{"formula": "reaction Rh(hfac)(CO)2* → Rh(CO)2* + hfac* on Rh(111) precovered with 10.2 Si per nm²", "case": "1.57 nm² cell, hfac: hexafluoroacetylacetonate", "xc": "RPBE//rev-vdW-DF2", "remark": "the surface itself rearranges", "forward activation barrier from the adsorbed reactant [eV]": 0.18}
{"formula": "the reaction Ni(CH2CHCH2)2* → Ni(CH2CHCH2)(CH2CHCH)* + H* on Ni/Si-terminated NiSi(111) precovered with 5.2 Cl per nm²", "case": "1.16 nm² cell", "xc": "RPBE//rev-vdW-DF2", "remark": "the layer rearranges into a higher form than its reference, and a lower one may exist; the barrier may be too high, as the path starts above the reactants' lowest state; the search may have missed a lower arrangement of the layer; the reactant is unbound in this method, so this means little", "forward activation barrier from the adsorbed reactant [eV]": 1.30}
{"formula": "reaction Ru(cymene)(tmm)* → Ru(cymene)* + tmm* on Ru(0001) precovered with 5.0 H per nm²", "case": "1.59 nm² cell, cymene: p-cymene, tmm: trimethylenemethane", "xc": "RPBE//rev-vdW-DF2", "remark": "the search may have missed a lower arrangement of the layer; DFT didn't follow the whole path; the reactant is unbound in this method, so this means little", "forward activation barrier from the adsorbed reactant [eV]": 0.41}